Formula; Symmetry; System; Method; Cell volume per atom [Å³/atom]
Ba₆ZrO₈; Fm3̄m; -; WC; 20.5
Cd₃MnTe₄; R3m; ISPIN = 1; PBEsol; 30.8
Sr3AsClBr2; P4/mmm; -0.5% biaxial strain in the (001) plane; HSE06; 33.9
KYHfTiO6; F-43m; at 4 GPa; HSE06; 12.2